bare Mo(110), reaction Hf(NMe2)4 → Hf(NMe2)3* + NMe2* (Hf(NMe2)4 = tetrakis(dimethylamido)hafnium), 1.12 nm² cell | optB88-vdW//r2SCAN+rVV10 (remark: r2SCAN+rVV10 missed its lab check on barriers; a higher saddle may lie on the way) | ETS − EIS, with the adsorbed state as initial state (IS): 0.50 eV | ΔETS (vs. separated reactants): -2.76 eV
Ge(100)-(2×1), with one H on each dimer atom, etch step (*Ge)2(*GeH)GeF + HF(g) + HF(g) → (*Ge)2GeF2 + *GeH2 + HF(g) (HF breaking the Ge-Ge dimer bond, with a second HF as the proton's relay), 1.28 nm² cell | HSE06-D3(BJ)//r2SCAN+rVV10 (remark: r2SCAN+rVV10 missed its lab check on barriers; a higher saddle may lie on the way) | E(TS) − E(adsorbed reactants): 1.73 eV | transition state energy ETS referenced to the free reactants: 0.87 eV | activation energy of the reverse reaction starting from the adsorbed products: 1.76 eV
otherwise clean Si(001)-2×1, reaction GeH3* → GeH2* + H* (decomposition of an adsorbed fragment; the group's H moves to a surface Si atom that is three or more bonds from its site, and its Ge atom bonds to a surface Si atom that is two bonds from its site) at the two atoms of one dimer (Ge-GeH3 and Ge-H), 2.36 nm² cell | rev-vdW-DF2//r2SCAN+rVV10 (remark: r2SCAN+rVV10 missed its lab check on barriers; a bare dimer is flat rather than buckled in some state; a lower path may exist; a spin crossing wasn't calculated; a structure isn't fully relaxed) | ΔE‡: 0.65 eV | backward reaction barrier: 1.22 eV
hydroxylated m-ZrO2(-111) (4.5 bridging OH nm⁻²), reaction O-Zr(NMe2)3* + O3 → O-Zr(NMe2)2(NMeCH2-OOOH)* (oxidant's insertion; following O-H* + Zr(NMe2)4 → O-Zr(NMe2)3* + HNMe2; the grafted Zr is bonded to two O of the surface), 1.33 nm² surface cell | HSE06-D3(BJ)//r2SCAN+rVV10 (remark: not checked against measurements; a higher saddle may lie on the way; a lower path may exist; an electron probably moves on adsorption; one determinant describes ozone poorly; the surface has already gained unpaired spins) | surface reaction barrier from the adsorbed reactant, E_act: 1.22 eV
β-Si3N4(0001) slab covered with 6.0 Cl/nm² and 6.0 NH/nm², etch step (*N)2(*NH)SiCl + HCl(g) → (*N)2SiCl2···*NH2 (HCl adding across the Si-N back bond (to *NH)), 1.50 nm² surface cell | rev-vdW-DF2//r2SCAN+rVV10 (remark: r2SCAN+rVV10 missed its lab check on barriers) | E(TS) − E(adsorbed reactants): 1.89 eV | transition state energy ETS referenced to the free reactants: 1.74 eV | ΔE‡_rev: 0.08 eV | effective barrier (largest energy rise from an earlier to a later state along the pathway): 1.89 eV
amorphous H12Si108 (a-Si:H, 10 at.% H), reaction Si-H + H2 → Si-H + H2 of one molecule with one Si-H bond, cleaving one typical 1.5 Å bond, attacked Si center with r_Si–H = 1.50 Å and r_Si–Si = 2.38/2.39/2.41 Å, leaving H coordinated by 1 Si | rev-vdW-DF2 on r2SCAN+rVV10 geometries (remark: barely checked against measurements; a learned potential made the glass; other bonds change too; probably about 0.2 eV too low, to judge by coupled cluster on molecules) | reaction barrier measured from the molecule's most stable state beside the bond: 2.23 eV
a-SiO2 with 4.1 surface OH sites per nm², etch step (*O)3Si(OH) + HCOOH(g) → (*O)2Si(OCHO)(OH) + *OH (HCOOH breaking the Si-O back bond), initial d(Si-O) = 1.59, 1.62, 1.64, 1.65 Å at the reacting Si, 1.62 Å bond broken, cell area 1.45 nm² | HSE06-D3(BJ)//r2SCAN+rVV10 (remark: r2SCAN+rVV10 missed its lab check on barriers; one patch of a glass that a learned potential made; one site of one small amorphous model; the saddle may be that of another motion; the surface is metastable, as it has a lower form) | E(TS) − E(adsorbed reactants): 1.50 eV | transition state energy ETS referenced to the free reactants: 0.59 eV | ΔE‡_rev: 0.12 eV
amorphous HfO2 with 6.7 OH per nm², reaction O-H* + HfCp2Cl2 → O-Hf(C5H5)2Cl* + HCl (HfCp2Cl2 = dichlorobis(cyclopentadienyl)hafnium), 1.19 nm² cell | rev-vdW-DF2//r2SCAN+rVV10 (remark: r2SCAN+rVV10 missed its lab check on barriers; one patch of a glass that a learned potential made) | ETS − EIS, with the adsorbed state as initial state (IS): 0.83 eV | ΔETS (vs. separated reactants): -0.34 eV
otherwise clean (110)-oriented Al0.5Ga0.5As surface, reaction H* + H* → H2(g) (recombinative desorption) at two bonded surface atoms (Ga-H and As-H), 1.36 nm² surface cell | HSE06-D3(BJ)//r2SCAN+rVV10 (remark: r2SCAN+rVV10 missed its lab check on barriers; a higher saddle may lie on the way; one random arrangement of the alloy) | ΔE‡: 1.44 eV | reverse reaction barrier relative to the adsorbed product state: 1.35 eV
Si(110) with a monolayer of H (one on each outermost Si atom), etch step (*Si)SiF3 + HF(g) + NH3(g) → *SiH + NH3(g) + SiF4(g) (HF breaking the last Si-Si back bond, with NH3 as the proton's relay; once the site has reacted with 2 HF), 1.25 nm² surface cell | HSE06-D3(BJ)//r2SCAN+rVV10 with a ωB97M-V cluster correction (remark: r2SCAN+rVV10 missed its lab check on barriers) | activation barrier (from an intermediate): 0.45 eV | transition state energy ETS referenced to the free reactants: -0.32 eV | maximum energy increase from any state to any later state along the reaction path, counting desorption: 0.51 eV
Si2N2O (amorphous), reaction Si-N + H2O → Si-OH + H-N of one molecule with one Si-N bond, a single typical 1.75 Å bond between the attacked Si (bound to 4 N) and the leaving N (bound to 3 Si, angles to the bond 90° and 151°) | r2SCAN on r2SCAN+rVV10 geometries (remark: barely checked against measurements; a learned potential made the glass; other bonds change too; probably about 0.2 eV too low, to judge by coupled cluster on molecules; includes the molecule's move from another atom, where it may react more easily) | reaction barrier measured from the molecule's most stable state beside the bond: 2.31 eV
H-terminated Ru(0001) with one H atom in every fcc hollow, reaction Ru(EtCp)2 → Ru(EtCp)* + EtCp* (Ru(EtCp)2 = bis(ethylcyclopentadienyl)ruthenium), 1.01 nm² supercell | optB88-vdW//r2SCAN+rVV10 (remark: r2SCAN+rVV10 missed its lab check on barriers; crowded by its periodic images; the saddle may be that of another motion) | ETS − EIS, with the adsorbed state as initial state (IS): 1.98 eV | ΔETS (vs. separated reactants): 0.88 eV
HfF4(100) carrying one additional HfF4 formula unit, ligand transfer F* + Al(CH3)3 → CH3* + AlF(CH3)2, which hands CH3 to the added Hf atom (originally bonded to 6 F), 1.52 nm² surface cell | RPBE//r2SCAN+rVV10 (remark: r2SCAN+rVV10 missed its lab check on barriers; a lower path may exist) | forward activation barrier starting from the adsorbed reactant: 0.56 eV | apparent activation barrier relative to the separated reactants: 0.14 eV | activation energy of the reverse reaction, measured from the adsorbed products: 1.11 eV | highest overall barrier between any state and a later state, with the desorption step counted: 1.27 eV
bare TiN(100) surface, reaction MoO2Br2 → MoO2Br* + Br* at a full inhibitor layer of acetylacetone (enol) (bound by Hacac → C5H7O2* + ½ H2; 3.4 per nm²), 1.78 nm² supercell | r2SCAN+rVV10 (remark: not checked against measurements; from a constrained structure, not a true saddle; its electronic state is in doubt; the adsorbed precursor is ionized, so this holds only at about one per cell) | ETS − EIS, with the adsorbed state as initial state (IS): 0.89 eV
amorphous Al2O3 film surface with an areal OH density of 7.2/nm², reaction SiMe(NMe2)3 → SiMe(NMe2)2* + NMe2* (SiMe(NMe2)3 = tris(dimethylamino)(methyl)silane), 1.11 nm² supercell | ωB97M-V//r2SCAN+rVV10 (remark: r2SCAN+rVV10 missed its lab check on barriers; a lower path may exist; one patch of a glass that a learned potential made; the slab has a lower form) | ETS − EIS, with the adsorbed state as initial state (IS): 1.86 eV | ΔETS (vs. separated reactants): 0.55 eV
InP(110) (clean surface), reaction PH2C(CH3)3(g) → PHC(CH3)3* + H* (dissociative adsorption; PHC(CH3)3 goes to the In atom and H to the P atom) at two top atoms that surface each other across a trough (bare In and bare P), 1.47 nm² supercell | r2SCAN+rVV10 (remark: this method missed its lab check on barriers) | E(TS) − E(adsorbed reactants): 0.67 eV | transition state energy ETS referenced to the non-interacting reactants: -0.50 eV | ΔE‡_rev: 0.11 eV